Computed values

compound, symmetry, case, theory, remark, result
polar orthorhombic (Pca21) ZrO₂ with Mg on 3.12% of the cation sites and compensating vacancies on 1.56% of the O sites, -, "(111) film at -1% biaxial strain, one quasi-random Zr31MgO63 cell", DFT (LDA), not checked against measurements, "mean static relative permittivity at constant strain 24.0; low-frequency dielectric constant along the growth direction at constant strain 24.9; direction-averaged optical permittivity 5.41; static dielectric constant for E ∥ a (long axis), clamped cell 20.5; static dielectric constant along b at fixed strain 25.3; static dielectric tensor component ε33 at fixed strain, with 3 along the polar axis c 26.3"
gas-phase TiO(OH) fragmentation yielding TiO and OH, -, -, ωB97M-V//ωB97X-D3(BJ), not checked against measurements, D_0 4.69 eV
"In₂O₃ (bixbyite), (111) surface, no adsorbates", -, "reaction In(tfac)2* + Htfac(g) → In(tfac)3* + H* (on O) (tfac = trifluoroacetylacetonate) at a top In atom (originally bonded to 5 O), 1.78 nm² cell", RPBE//r2SCAN+rVV10, not checked against measurements; a state may be metastable; crowded by its periodic images, reaction energy of the ligand's uptake 0.24 eV
Mn segregated at the Σ5 (210)[001] symmetric tilt grain boundary in fcc Cu, -, "substituting for Cu 1.1 Å from the boundary plane, one solute atom per 0.86 nm²", DFT (r2SCAN), this method missed its lab check, energy change on moving the solute from a substitutional site in bulk Cu to the segregation site 0.11 eV
"vacancy-compensated Mg-doped wurtzite Al₀.₇₅Sc₀.₂₅N (Mg on 12.5% of cation sites, vacancies on 4.17% of N sites)", -, "stress-free, one quasi-random Al30Sc12Mg6N46 cell", hybrid DFT (HSE06), -, √(C33^D/ρ) 8.63 km s⁻¹
perovskite phase of SrHfO₃, -, "(001) film at +2% biaxial strain, space group Pnma, pseudocubic axes a ≤ b", PBEsol on r2SCAN+rVV10 geometries, not checked against measurements, "mean Sr Born charge Z* parallel to a 2.54 e; mean Sr BEC along b 2.54 e; avg. Sr Born effective charge (BEC, cc component) 2.44 e; mean Hf Born charge Z* parallel to a 5.66 e; mean Hf BEC along b 5.66 e; avg. Hf Born effective charge (BEC, cc component) 5.82 e"
gas-phase reaction Sn(iPr)4 → Sn(iPr)3 + iPr, -, -, r2SCAN-D4//PBE0-D3(BJ), -, ΔH_diss(298 K) of the bond 219.0 kJ mol⁻¹
non-crystalline In-Ga oxide of metal composition In:Ga = 1:2, -, "Ga atom (bonded to 4 O at 1.82 to 1.87 Å) (the lower in coupling of 2 such), defect-free, quenched sample 2", HSE06 on r2SCAN geometries, "such values missed their lab check; a learned potential made the glass; the sign means little, as η is near 1", ⁷¹Ga quadrupolar coupling constant C_Q -18.6 MHz
"InGaZnO₄ (amorphous, low density, 5.53 g/cm³)", -, "Zn atom (bonded to 4 O; 3.85 Å from the defect) at interstitial H (charge -1; as H on metal; nearest metals Zn at 1.6 Å, In at 2.0 Å, Zn at 3.2 Å, Zn at 3.3 Å and In at 3.7 Å)", DFT (r2SCAN), such values missed their lab check; a learned potential made the glass; usually not the lowest form at this charge, nuclear quadrupole coupling constant C_Q of ⁶⁷Zn -32.9 MHz; η (EFG) 0.89
wurtzite AlN with Zn on 16.7% of the cation sites and Ti on 16.7% of the cation sites, -, "(0001) film at 0% biaxial strain, one quasi-random Al32Zn8Ti8N48 cell", r2SCAN+rVV10, not checked against measurements, "static dielectric constant in the c-plane, strain-clamped 9.90; ε∥(0) for E ∥ c at fixed strain 12.30"
Si2N2O on Si(001), -, "Si dangling bond (backed by three Si, a centre of the Pb family) with added H near the interface, 0.9 Å into the Si from interface 1", hybrid DFT (HSE06), one site in one model, total spin moment in charge state 0 0.00 μB
clean Mo(110) surface versus an a-SiO₂ surface with 4.1 OH groups per nm², -, "initial uptake of bis(cyclopentadienyl)dihydridomolybdenum after the inhibitor acetylacetone (enol) (100 Pa; a layer with a one-molecule gap in each cell wherever it stays), precursor at 10 Pa", transition-state theory on r2SCAN+rVV10 (no better than guessing on published processes), "this method missed its lab check on sticking probabilities; first steps on ideal surfaces, not a film's selectivity; one patch of a glass that a learned potential made; the limits are for a further step that takes 1 s or no time; the slab has a lower form; this approach missed its lab check on selectivity; uptake on Mo(110) may be too high; uptake on SiO2 may be too high", "minimum log10 ratio of the uptake rate on Mo(110) to that on SiO₂ at 150 °C -15.5; minimum log10 ratio of the uptake rate on Mo(110) to that on SiO₂ at 250 °C -8.8; upper limit of the common logarithm of the uptake rate on Mo(110) divided by that on SiO₂, 150 °C -8.0; upper limit of the common logarithm of the uptake rate on Mo(110) divided by that on SiO₂, 250 °C -6.7"
amorphous In-Ga-Zn oxide (In:Ga:Zn = 1:4:1), -, "Zn atom (bonded to 5 O at 1.95 to 2.33 Å), defect-free, quenched sample 2", r2SCAN with semicore states, such values missed their lab check; a learned potential made the glass, nuclear quadrupole coupling constant C_Q of ⁶⁷Zn -16.0 MHz
nearest-neighbor Cl_S–Cl_S pair on opposite sides of a free-standing 2H-MoS₂ monolayer, -, -, hybrid DFT (HSE06), "such sites, shapes and spins missed their lab check", total spin magnetization for charge state +2 0.0 μB; total spin magnetization for charge state +1 1 μB; total spin magnetization for charge state 0 2 μB
Si(100) (2×1) reconstructed surface with every dimer atom capped by one H, -, "HfI4 adsorbed, 1.18 nm² cell, gas at 10 Pa", transition-state theory on HSE06-D3(BJ)//r2SCAN+rVV10, not checked against measurements, "log10 of the equilibrium site occupancy (fraction of sites) by the intact molecule at 250 °C, neglecting reactions -6.5"
a-In–Ga–Zn–O with cation ratio In:Ga:Zn = 4:2:3, -, "In atom (with a share of the trapped electrons; neighbours O at 2.06, 2.21 and 2.24 Å; nearest metal In at 2.84 Å; 4.22 Å from the defect) at interstitial H (charge -1; as a hydroxyl; nearest metals Zn at 2.4 Å, In at 2.6 Å, In at 2.6 Å, In at 3.0 Å and In at 3.0 Å)", r2SCAN ΔSCF, "not checked against measurements; a learned potential made the glass; it may ionize in a larger cell; metals trap two of the electrons, and in HSE06 such forms are almost never as stable as charge +1; includes a lasting rearrangement of the glass; without the cell's charged background, about 0.2 eV higher per unit of positive charge", "In 3d chemical shift in binding energy, referenced to the average of all In sites in the defect-free film -0.37 eV"
rutile TiO2 with 1 Be for Ti and 2 Ta for Ti in 16 formula units, -, "lowest arrangement found, stress-free, space group Cm, the ideal rutile cell's axes a ≤ b", DFT (PBEsol), the same calculation in PBEsol on the r2SCAN+rVV10 structure missed its lab check; the rutile cell is partly reconstructed; the rutile cell can't hold a distortion that may lower it, a-axis high-frequency permittivity ε∞ 6.56; ion-clamped dielectric constant along b 6.64; high-frequency relative permittivity parallel to the c axis 7.68
dissociative electron attachment to gas-phase WF₂Cl₂ yielding Cl⁻ and WF₂Cl, -, -, ωB97M-V//ωB97X-D3(BJ), not checked against measurements, "Eth (thermochemical, 0 K) 0.15 eV"
a-In–Ga–Zn–O with cation ratio In:Ga:Zn = 3:1:1, -, "In atom (bonded to 6 O at 2.05 to 2.62 Å), defect-free, quenched sample 1", HSE06 on r2SCAN geometries, "such values missed their lab check, which had only other elements; a learned potential made the glass", ¹¹⁵In NQCC (C_Q) 227 MHz
isolated Ge⁰–Pb⁰ atom pair, -, "lowest electronic state found, head-on collision, by centre-of-mass energy", scalar-relativistic Hartree-Fock, not checked against measurements, minimum approach distance at an energy of 300 eV 0.938 Å; minimum approach distance at an energy of 1000 eV 0.693 Å; minimum approach distance at an energy of 3000 eV 0.508 Å
the gas-phase dissociative electron attachment e⁻ + GeMe(vinyl) → Ge(vinyl)⁻ + CH3, -, -, CCSD(T)//ωB97X-D3(BJ), not checked against measurements, "Eth (thermochemical, 0 K) 1.70 eV"
a-Al₂O₃ with a surface OH coverage of 7.2 per nm², -, "reaction Hhfac → hfac* + H* (by O-H scission; Hhfac = hexafluoroacetylacetone (enol)), 1.11 nm² cell", HSE06-D3(BJ)//r2SCAN+rVV10, not checked against measurements; one patch of a glass that a learned potential made; the path is probably at a poor site; the slab has a lower form, energy change of reaction from isolated reactants to adsorbed products -0.83 eV
reaction 1/2 [RuF5]2(g) + 9/2 SiH3Cl(g) → RuSi(s) + 5/4 SiF4(g) + 9/4 SiCl2(g) + 27/4 H2(g), -, -, ωB97M-V with measured sublimation enthalpies and rev-vdW-DF2's formation energy of the solid, this method missed its lab check, 298 K reaction enthalpy -9.80 eV
RhBi2, P21/c, "r2SCAN structure, axes b < a < c", r2SCAN + spin-orbit coupling, "its Fermi surface is small, so slight doping could change this greatly", "resistivity scaling figure of merit ρλ (constant-λ approximation, from orientation-averaged σ) 176 ×10⁻¹⁶ Ω m²"
the aqueous equilibrium [Ni(C3H4N2)(H2O)5]²⁺ ⇌ [Ni(C3H4N2)(OH)(H2O)4]⁺ + H⁺, -, "ligand, in any protonation state: pyrazole", PBE0-D3(BJ)/SMD//B3LYP-D4 with no outer waters and a literature proton hydration energy, the same calculation in ωB97M-V/SMD missed its lab check; the method's mean absolute error on like measurements is 4.1 log units, acidity constant pK_a at 25 °C 11.1
InF₃(011̄2), -, "reaction In(CO)* + 3 F* → In vacancy + InF3(CO)(g) at a top In atom (originally bonded to 6 F), 1.17 nm² cell", r2SCAN+rVV10, not checked against measurements, desorption energy of the volatile etch product 4.84 eV
H₃PO₄-induced splitting of In(OH)F(H₂O)-OIn(OH)₂(H₂O) (In₂O₃ model cluster) at its In–O bond under aqueous conditions, -, "3 further explicit waters, etchant at 1 mol/L, an alternative to the lowest path found, a path on which the metal first binds the new group", r2SCAN-D4/SMD//B3LYP-D4, "this method missed its lab check; the metal has fewer neighbors than in many solids, so may react far more easily than its film; the metal may hold too few waters; ωB97M-V's barriers on metals are below measured ones; forms with a further bridge, which can be much lower, were left out", "overall free-energy barrier ΔG‡ (25 °C, largest climb from the reactants or any earlier minimum) 55.2 kJ mol⁻¹"
the gas-phase dissociative electron attachment e⁻ + NMe → N + CH3⁻, -, -, B2GP-PLYP-D3(BJ)//ωB97X-D3(BJ), not checked against measurements, "Eth (thermochemical, 0 K) 3.11 eV"
gas-phase ion-pair formation e⁻ + Ru(OMe)2 → Ru(OMe)⁺ + OCH3⁻ + e⁻, -, -, B2GP-PLYP-D3(BJ)//ωB97X-D3(BJ), not checked against measurements, "Eth (thermochemical, 0 K) 9.22 eV"
a-In–Ga–Zn–O with cation ratio In:Ga:Zn = 2:1:1, -, "O atom (bonded to 1 In, 1 Ga and 1 Zn; 1.64 Å from the defect) at interstitial H (charge +1; as a hydroxyl; nearest metals Ga at 2.4 Å, In at 2.5 Å, Zn at 2.6 Å, In at 2.6 Å and Zn at 3.0 Å)", LAK on r2SCAN geometries, such values missed their lab check; a learned potential made the glass, oxygen-17 quadrupolar coupling C_Q -3.18 MHz
gas-phase dissociative electron attachment e⁻ + Ru(allyl)Cl(CO)3 → Ru(allyl)(CO)3⁻ + Cl, -, -, ωB97M-V//ωB97X-D3(BJ), not checked against measurements, "Eth (thermochemical, 0 K) 1.63 eV"
LuSi (lutetium monosilicide), "Cmcm, #63", silicon-on-lutetium antisite defect, r2SCAN + dilute-defect thermodynamics, not checked against measurements, Arrhenius formation energy at 300 °C at exact stoichiometry 2.90 eV; Arrhenius formation energy at 300 °C in Lu-rich material (0.2 at.% excess Lu) 7.12 eV; Arrhenius formation energy at 300 °C in Si-rich material (0.2 at.% excess Si) 0.00 eV